- tungsten digermanide in Fddd, on the lattice of TiGe2: DFT (LDA) theoretical band gap 0.00 eV
- α-lithium nitride, +1.2% biaxial strain in the (0001) plane: DFT (LDA) theoretical band gap 1.16 eV; vs observed: unstrained Li3N (P6/mmm): band gap 2.2 eV (300 K)
- Bi4SSeTe4 in Cm: r2SCAN+D3(BJ) theoretical band gap 0.95 eV
- ZrP2O6H2 in P-3m1, -0.8% biaxial strain in the (0001) plane: HSE06+D3 theoretical band gap 6.28 eV